Calculations on SrSn$_{3}$Te$_{4}$ [Pm] (start: r²SCAN, carriers: holes) with G0W0 from r2SCAN yield a hole mass by G0W0, in the lightest direction of 0.18 mₑ, a hole mass by G0W0, in the heaviest direction of 1.35 mₑ, an assured density-of-states mass of the holes by G0W0 of 0.38 mₑ, a complexity factor of the holes by G0W0 of 1.1 and an assured complexity factor of the holes by G0W0 of 1.1.
With G0W0 from r2SCAN, we obtain for SrLa$_{2}$O$_{4}$ [Cmce] (start: r²SCAN, carriers: holes) a hole mass by G0W0, in the lightest direction of 1.77 mₑ, a hole mass by G0W0, in the heaviest direction of 2.08 mₑ, an assured density-of-states mass of the holes by G0W0 of 1.72 mₑ, a complexity factor of the holes by G0W0 of 0.8 and an assured complexity factor of the holes by G0W0 of 0.8.
Calculations on Mg$_{2}$ZnP$_{2}$ [P3m1] (start: r²SCAN, carriers: holes) with G0W0 from r2SCAN yield a hole mass by G0W0, in the lightest direction of 0.22 mₑ, a hole mass by G0W0, in the heaviest direction of 1.64 mₑ, a density-of-states mass of the holes by G0W0 of 0.79 mₑ, an assured density-of-states mass of the holes by G0W0 of 0.79 mₑ, a complexity factor of the holes by G0W0 of 1.9 and an assured complexity factor of the holes by G0W0 of 1.9.
Calculations on AgZnInSe$_{3}$ [C222$_{1}$] (start: r²SCAN, carriers: holes) with G0W0 from r2SCAN yield a hole mass by G0W0, in the lightest direction of 0.42 mₑ, a hole mass by G0W0, in the heaviest direction of 0.79 mₑ, an assured density-of-states mass of the holes by G0W0 of 0.53 mₑ, a complexity factor of the holes by G0W0 of 0.9 and an assured complexity factor of the holes by G0W0 of 0.9.